Computed values

* Ga<sub>5</sub>N<sub>2</sub>As<sub>2</sub>Sb in R3m, No. 160, (0001) biaxial strain, ε<sub>∥</sub> = +2%, ε<sub>⊥</sub> = 0: PBEsol strain energy 8.015 meV atom⁻¹, average in-plane normal stress (+ tensile, − compressive) 3.271 GPa
* Sc<sub>2</sub>GaN<sub>3</sub> in P-3m1, No. 164, +1% (0001) biaxial strain: PBEsol strain energy 3.052 meV atom⁻¹, average in-plane normal stress (+ tensile, − compressive) 4.891 GPa
* Pb<sub>4</sub>SnSTe<sub>4</sub> in R-3m, No. 166, -1% (10-10) biaxial strain: r²SCAN+rVV10 strain energy 1.544 meV atom⁻¹, average in-plane normal stress (+ tensile, − compressive) -0.785 GPa
* Lu2BiAsO8 in C2, +2.4% biaxial strain in the (001) plane: r2SCAN (remark: doubtful: the cells may differ in a second way, such as a distortion that only some of them made, so their differences needn't come from the stated change) strain energy 6.354 meV atom⁻¹, average in-plane normal stress (+ tensile, − compressive) 4.436 GPa
* Sc<sub>2</sub>InN<sub>3</sub> in P-3m1, No. 164, -0.5% strain applied along the [0001] axis: PBEsol strain energy 0.346 meV atom⁻¹, axial stress under uniaxial loading (tensile positive) -1.719 GPa
* 8H-silicon carbide in P6<sub>3</sub>mc, No. 186, -0.5% (0001) biaxial strain: r2SCAN strain energy 1.051 meV atom⁻¹, average in-plane normal stress (+ tensile, − compressive) -3.192 GPa
* Ga<sub>2</sub>Se<sub>2</sub>S in Cm, No. 8, -4.5% (100) biaxial strain: r²SCAN+D3(BJ)-ATM strain energy 45.56 meV atom⁻¹, average in-plane normal stress (+ tensile, − compressive) -6.613 GPa
* Cu2CdGeTe4 in I-42m, +0.8% uniaxial strain along [001]: PBEsol strain energy 0.207 meV atom⁻¹, axial stress under uniaxial loading (tensile positive) 0.294 GPa
* Rb<sub>2</sub>LiBi in Cmcm, No. 63, +1% (001) biaxial strain: r2SCAN strain energy 0.604 meV atom⁻¹, average in-plane normal stress (+ tensile, − compressive) 0.230 GPa
* Mg<sub>2</sub>Zn<sub>3</sub>CdS<sub>2</sub>Se<sub>4</sub> in P1, No. 1, -3% (100) biaxial strain: PBEsol strain energy 14.27 meV atom⁻¹, average in-plane normal stress (+ tensile, − compressive) -3.348 GPa
* ordered Mg<sub>0.4</sub>Cd<sub>0.6</sub>S in R-3m, No. 166, -2% (10-10) biaxial strain: PET-OMAD-S+D3(BJ) (machine-learned potential) strain energy 7.220 meV atom⁻¹, average in-plane normal stress (+ tensile, − compressive) -3.244 GPa
* 2H-tungsten ditelluride, -0.8% strain applied along the [0001] axis: rVV10 strain energy 0.268 meV atom⁻¹, axial stress under uniaxial loading (tensile positive) -0.398 GPa
* HfSnO<sub>4</sub> in I-4m2, No. 119, (110) biaxial strain, ε<sub>∥</sub> = +1.6%, ε<sub>⊥</sub> = 0: vdW-DF3-opt2 strain energy 7.491 meV atom⁻¹, average in-plane normal stress (+ tensile, − compressive) 5.297 GPa
* magnesium telluride in F-43m, No. 216, +2% strain applied along the [001] axis: PBEsol+D3(BJ)-ATM strain energy 0.761 meV atom⁻¹, axial stress under uniaxial loading (tensile positive) 0.394 GPa
* Cu<sub>3</sub>AsS<sub>4</sub> in P-43m, No. 215, uniaxial strain ∥ [110]: +2%, transverse dimensions constant: PET-OMat-S (machine-learned potential) strain energy 2.576 meV atom⁻¹, axial stress under uniaxial loading (tensile positive) 2.207 GPa
* BaLaZn<sub>2</sub>Si<sub>2</sub> in P-3m1, No. 164, +2% (0001) biaxial strain: SevenNet-l3i5 (machine-learned potential) strain energy 5.711 meV atom⁻¹, average in-plane normal stress (+ tensile, − compressive) 1.795 GPa